Calculated properties

| formula | space group | system | method | remark | result |
|---|---|---|---|---|---|
| PH adsorbed on Rh(111) | - | - | optB88-vdW//rev-vdW-DF2 | the same calculation in rev-vdW-DF2 missed its lab check | energy of formation from PH3(g) and H2(g) -2.08 eV |
| doubly H-occupied O vacancy in amorphous gallium zinc oxide (Ga/Zn = 5/1) | - | site mean, EF set to the CBM, μ values = ½E(O2) and ½E(H2) | DD-PBE0 | a learned potential made the glass; not checked against measurements | defect formation energy, q = +2 5.42 eV; defect formation energy, q = 0 4.09 eV |
| MoHCl4 adsorbed on Mo(110) | - | - | r2SCAN+rVV10//rev-vdW-DF2 | the same calculation in rev-vdW-DF2 missed its lab check; some starts fell apart, so it may be short-lived | formation energy, ΔE_form, using solid Mo, HCl gas and H2 gas as references -6.39 eV |
| ZrCl adsorbed on Si-terminated ZrSi2(021) (axes c < a < b) | - | - | optB88-vdW//rev-vdW-DF2 | the same calculation in rev-vdW-DF2 missed its lab check | formation energy, ΔE_form, using solid Zr, HCl gas and H2 gas as references -2.78 eV |
| N on O's site in amorphous InGaZnO4 (cooled at 270 K/ps) | - | at an O site originally bonded to Ga at 1.88 Å, In at 2.08 Å, Zn at 2.28 Å, In at 2.36 Å, Fermi level at the conduction band minimum, against ½N2 and ½O2 | HISS | a learned potential made the glass; not checked against measurements, and a related check on crystals missed; a single hole may be bound too weakly; one site in one model | defect formation energy, q = 0 4.76 eV |
| ring fragment cyclo[C(C(CH3)2)CH(O)CHC(CH2)CHCH] adsorbed on the Ru(0001) facet | - | - | r2SCAN+rVV10//rev-vdW-DF2 | the same calculation in rev-vdW-DF2 missed its lab check | energy of formation from CH4(g), H2O(g) and H2(g) 8.12 eV |
| HCO adsorbate on Ni(111) | - | - | r2SCAN+rVV10//rev-vdW-DF2 | the same calculation in rev-vdW-DF2 missed its lab check | energy of formation from CH4(g), H2O(g) and H2(g) 1.66 eV |
| SiHF/δ-Ni2Si(100) (Ni-terminated, axes b < a < c) | - | - | rev-vdW-DF2 | this method missed its lab check | energy of formation from HF(g), SiH4(g) and H2(g) -2.41 eV |
| CCHCH2CCCH2CHC adsorbate on Ir(211) | - | - | rev-vdW-DF2 | this method missed its lab check | energy of formation from CH4(g) and H2(g) 7.06 eV |
| chlorine substituting for oxygen in amorphous indium gallium oxide with In:Ga = 3:1 | - | relative to half a molecule each of Cl2 and O2, electron chemical potential at the CBM, O site originally bonded to In at 2.06, 2.07 and 2.10 Å | DD-PBE0 | a learned potential made the glass; not checked against measurements; one site in one model | defect formation energy, q = +1 1.67 eV |
| Co(CH3CH(CH3)NC(CH3)NC(CH3)CH3)(iPr-amd) adsorbed on Co/Si-terminated CoSi(100) | - | iPr-amd: N,N'-diisopropylacetamidinate | rev-vdW-DF2 | this method missed its lab check; some starts fell apart, so it may be short-lived | ΔE_form (ref. Co(s), CH4(g), NH3(g), H2(g)) 11.54 eV |
| surface-bound Ni(CH3CH(CH3)NCHCHNC(CH3)CH3) on NiSi (111), Ni/Si-terminated | - | - | RPBE//rev-vdW-DF2 | the same calculation in rev-vdW-DF2 missed its lab check | ΔE_form (ref. Ni(s), CH4(g), NH3(g), H2(g)) 8.88 eV |
| F interstitial in 2:1:1 (In:Ga:Zn) amorphous In-Ga-Zn oxide | - | at a site where it rests at charge -1 as a fluoride ion, with F bonded to Ga at 2.03 Å, In at 2.31 Å, Zn at 2.32 Å, Fermi level at the conduction band minimum, against ½F2 | HSE06 | a learned potential made the glass; not checked against measurements; one site in one model | defect formation energy, q = -1 -2.71 eV |
| F interstitial in 2:1:2 (In:Ga:Zn) amorphous In-Ga-Zn oxide | - | at a site where it rests at charge -1 as a fluoride ion, with F bonded to Ga at 2.09 Å, Zn at 2.10 Å, In at 2.35 Å, Fermi level at the conduction band minimum, against ½F2 | HSE06 (relaxed in HSE06) | a learned potential made the glass; not checked against measurements; one site in one model; the glass itself moved as HSE06 relaxed it | defect formation energy, q = -1 -2.70 eV |
| Rh(acac)2 adsorbed on Al/Rh-terminated RhAl(110) | - | acac: acetylacetonate | optB88-vdW//rev-vdW-DF2 | the same calculation in rev-vdW-DF2 missed its lab check | ΔE_form (ref. Rh(s), CH4(g), H2O(g), H2(g)) 8.84 eV |
| N on O's site in amorphous In-Ga oxide (In:Ga = 2:1) | - | at an O site originally bonded to Ga at 1.85 Å, In at 2.17 Å, In at 2.18 Å, Ga at 2.23 Å, Fermi level at the conduction band minimum, against ½N2 and ½O2 | HSE06 | a learned potential made the glass; not checked against measurements, and a related check on crystals missed; a single hole may be bound too weakly; one site in one model | defect formation energy, q = 0 4.72 eV |
| CH3C(O)CHC(CH)O adsorbed on Si-terminated CoSi2(111) | - | - | optB88-vdW//rev-vdW-DF2 | the same calculation in rev-vdW-DF2 missed its lab check | energy of formation from CH4(g), H2O(g) and H2(g) 4.48 eV |
| a-HfO2/a-InGa3Zn2O8 interface with a nearby oxygen vacancy | - | 5.0 Å from interface 1 in a-InGa3Zn2O8, coordinated by 2 Ga and 1 Zn, EF at the a-InGa3Zn2O8 VBM, chemical potential referenced to O2 molecules | HSE06 | one site in one model; includes a wider rearrangement of the stack; a lower structure may be missing; not checked against measurements | formation energy (q = +2) -3.41 eV |
| O vacancy near the amorphous SiO2/amorphous InGaZnO4 interface (model 2) | - | z = 1.7 Å into a-SiO2 (z = 0 at interface 1), bonding neighbors: 2 Si, EF = 0 at the a-InGaZnO4 VBM, O2 molecules as chemical potential reference | HSE06 | one site in one model; includes a wider rearrangement of the stack; not converged with the cell's size; not checked against measurements | formation energy (q = +2) 1.31 eV |
| CH2N on the γ-TiAl(110) surface terminated by Al | - | - | RPBE//rev-vdW-DF2 | the same calculation in rev-vdW-DF2 missed its lab check | energy of formation from CH4(g), NH3(g) and H2(g) 1.15 eV |
| PH adsorbed on Si-terminated hexagonal MoSi2(10-11) | - | - | rev-vdW-DF2 | this method missed its lab check | energy of formation from PH3(g) and H2(g) -1.05 eV |
| Cu | Fm-3m | interstitial Cu, Cu-Cu dumbbell on Cu's site, oriented about ⟨100⟩ | RPBE | not checked against measurements | formation energy E_f 2.88 eV |
| extra hydrogen atom in an interstitial position near the boundary between HfO2 (amorphous) and WS2 (monolayer) | - | 0.4 Å into the monolayer WS2 from interface 2, bonded to 1 O at charge +1, bonded to 1 Hf at charge -1, Fermi level at the VBM of monolayer WS2, against H2 molecules | HSE06+D3(BJ) | one site in one model; not checked against measurements | formation energy (q = +1) -2.42 eV; formation energy (q = 0) 1.85 eV; formation energy (q = -1) 2.77 eV |
| interstitial N2 molecule in a-InGaZnO of composition In:Ga:Zn = 3:2:1 | - | at the edge of a void, where it stays intact as N2 at net charge 0, neither N attached to a metal, electron chemical potential at the CBM, N2 gas reservoir | r²SCAN | a learned potential made the glass; not checked against measurements; without dispersion; one site in one model | defect formation energy, q = 0 1.69 eV |
| F interstitial in an amorphous In-Ga mixed oxide (In:Ga = 1:5 by moles of metal) | - | site occupied as fluoride at defect charge -1, F bound 1.99 Å from Ga and 2.20 Å from In, electron chemical potential at the CBM, ½F2 reference state | HISS | a learned potential made the glass; not checked against measurements; one site in one model | defect formation energy, q = -1 -4.15 eV |
| O-site F dopant in amorphous InGaZnO (In/Ga/Zn = 4/2/3) | - | site mean, EF set to the CBM, μ values = ½E(F2) and ½E(O2) | DD-PBE0 | a learned potential made the glass; not checked against measurements; some of its traps are shallow in r2SCAN, and may ionise in a larger cell | defect formation energy, q = -1 0.17 eV |
| SiF2CH3 on Si-terminated NiSi2(111) | - | - | RPBE//rev-vdW-DF2 | the same calculation in rev-vdW-DF2 missed its lab check | formation energy w.r.t. CH4(g) + SiH4(g) + HF(g) + H2(g) -2.18 eV |
| interstitially incorporated N2 molecule in amorphous indium-gallium oxide (In:Ga molar ratio of 1:2) | - | at the edge of a void, where it stays intact as N2 at net charge 0, neither N attached to a metal, electron chemical potential at the CBM, N2 gas reservoir | HISS | a learned potential made the glass; not checked against measurements; without dispersion; one site in one model | defect formation energy, q = 0 1.46 eV |
| fluorine substituting for oxygen in amorphous gallium zinc oxide with Ga:Zn = 1:1 | - | n-type limit (EF at the CBM), chemical potentials set by ½F2 and ½O2, original first shell of the O site: Ga at 1.80 Å, Zn at 1.85 and 1.96 Å | DD-PBE0 | a learned potential made the glass; not checked against measurements; one site in one model; the ion has left its site, so it's more like an interstitial near a neutral vacancy | defect formation energy, q = -1 -0.41 eV |